Within DFT (r2SCAN), ScBiO4 (space group Cmmm, no. 65) (remark: doubtful: two programs disagree under PBEsol) is found to have a calculated electronic band gap of 0.66 eV.

ordered Zr0.5Ti0.5S2 (space group P2/m, no. 10) (under biaxial strain of +1.5% in the (100) plane) was studied in DFT-LDA, where its atomic volume equals 19.5 Å3/atom.

Within PET-OMat-S (machine-learned potential), NbMnFe (space group Imma, no. 74) is found to have an E_form of -0.15 eV/atom.

Within hybrid DFT (HSE06), YSO (space group Cm, no. 8) is found to have an atomic volume of 18.3 Å3/atom.

ZrHf2GeO8 (space group Cm, no. 8) was studied in MACE-MPA-0+D3(BJ) (machine-learned potential), where its atomic volume equals 13.4 Å3/atom.

Within SevenNet-0 (machine-learned potential), sodium pyrosilicate (space group P2/c, no. 13) is found to have a G_Hill of 24.44 GPa, a VRH-averaged elastic modulus E of 62.79 GPa, an isotropic Poisson ratio (VRH) of 0.284, a longitudinal wave velocity of the polycrystalline aggregate of 5.724 km/s, a transverse elastic wave velocity in the polycrystal of 3.142 km/s and a Debye temperature from elastic constants of 436.0 K.

ordered CuIn0.5Al0.5SSe (space group P1, no. 1) (at 3 gigapascals) was studied in hybrid DFT (HSE06), where its calculated minimum direct energy gap equals 1.929 eV and its hole effective mass (harmonic mean over directions) equals 0.481 m_0.

Al2SSeTe (space group P1) was studied in DFT (r2SCAN), where its median optical transition energy equals 5.946 eV.